Computed values

Compound & Case & Functional & Remark & Result \\
\hline
reaction Ru(dmbd)(CO)3* → Ru(dmbd)(CO)2* + CO* on Ru(0001) precovered with 7.5 CO per nm² & 1.59 nm² cell, dmbd: 2,3-dimethylbutadiene & rev-vdW-DF2 & this method missed its lab check on clean surfaces' barriers & activation energy (E_a) relative to the adsorbed reactant state 0.21 eV; apparent activation energy relative to the gas-phase reactant -3.11 eV; difference in gas-referenced transition-state energy between the covered and clean surfaces (covered − clean) 0.45 eV \\
reaction N2H4* → 2 NH2* on Rh(211) precovered with 1.7 hfac per nm² & 1.78 nm² cell, hfac: hexafluoroacetylacetonate & optB88-vdW//rev-vdW-DF2 & the same calculation in rev-vdW-DF2 missed its lab check on clean surfaces' barriers; the layer rearranges into a higher form than its reference, and a lower one may exist; the layer has a lower arrangement that the search missed; the search may have missed a lower arrangement of the layer & activation energy (E_a) relative to the adsorbed reactant state 0.51 eV \\